First-principles data

crystal  symmetry  case  functional  remark  result  experiment
CrSnAsO6  P42nm, #102  -  r2SCAN+U  -  E_f -1.85 eV per atom  -
UVO3(AsO4)(SeO4)  P-1, #2  -  r²SCAN  -  ε∞ (r2SCAN) 3.38  -
Rb2Sc6Te9  P63/mcm, #193  -  r2SCAN+rVV10  -  density 4.78 g/cm^3; signed distance to the hull of all other phases (positive above) 25 meV per atom; E_coh per atom 4.35 eV per atom; DOS at the Fermi level 0.43 per eV per atom  -
ScRu2OsAlSi3  P-1, #2  -  r²SCAN  -  density 7.77 g/cm^3; signed distance to the hull of all other phases (positive above) 105 meV per atom; E_coh per atom 5.98 eV per atom  -
TiPt2Cd  Pmma, #51  (001) face  r²SCAN  -  surface energy per unit area 0.91 J/m^2  -
ErBO3  R-3c  -  HSE  4f levels left out  calculated band gap 7.07 eV  -
MgSiP2 (magnesium silicon phosphide)  Pna21, #33  -  HSE06 with spin-orbit coupling where it matters, at 300 K  -  HSE06 hole DOS mass 0.78 m₀  -
PdPS (palladium phosphide sulfide)  Pbcn, #60  -  r²SCAN  -  ε∞ (r2SCAN) 12.12  -
ordered ZnSn0.5Ge0.5N2  Pmn21, #31  -  HSE  -  calculated smallest valence-to-conduction band separation at the same k-point 1.97 eV  -
Sc4Ag3Zn3  P4/mmm, #123  -  r²SCAN  -  mean atomic volume 18.4 Å^3/atom  -
CsCa2Cl5  P-1, #2  (01-1) face  r2SCAN+rVV10  -  surface energy per unit area 0.24 J/m^2  -
WMo2Se2S12  P312, #149  -  HSE06+D3  -  total magnetic moment per atom 0.00 μB per atom  -
Sr7Mn16GeF48  P31m, #157  -  HSE  -  density 3.72 g/cm^3; signed distance to the hull of all other phases (positive above) 38 meV per atom  -
Na3C26(BH4)2  P3, #143  -  r2SCAN+rVV10  -  density 1.84 g/cm^3; signed distance to the hull of all other phases (positive above) 11 meV per atom; E_coh per atom 6.14 eV per atom; DOS at the Fermi level 0.07 per eV per atom  -
K2CuVSe4  Fddd, #70  -  r2SCAN+rVV10  -  density 3.95 g/cm^3; signed distance to the hull of all other phases (positive above) -17 meV per atom; E_coh per atom 3.76 eV per atom  -
KGaS2 (potassium thiogallate)  I-42d, #122  (100) face  r²SCAN  -  surface energy per unit area 0.48 J/m^2  -
Bi2O3  I213  no spin  r²SCAN  -  E_f -1.19 eV per atom  Bi2O3 (P21/c): formation enthalpy -573.9 kJ/mol, or -1.19 eV/atom
K2MnPt9Si5  C2, #5  -  r²SCAN  -  total magnetic moment per atom 0.00 μB per atom  -
AgZn2AlSe3S  Cm  -  HSE  -  calculated band gap 2.46 eV  -
Gd7Cu16TaO32  P2, #3  -  r2SCAN+U  -  E_f -1.89 eV per atom  -
MgZnWO5  C2/m, #12  -  HSE  -  calculated band gap 4.85 eV  -
CuVMo3S8  Pnma, #62  (100) face  r²SCAN  -  ionization potential (IP) 4.76 eV  -
MoO2  Pnma  (011) surface  r²SCAN  -  r2SCAN energy change on adsorption of H2 without dissociation -0.38 eV  -
BaGa4O7  P63/m, #176  -  r2SCAN, without spin-orbit coupling, over all directions  -  effective mass of electrons 0.32 m₀  -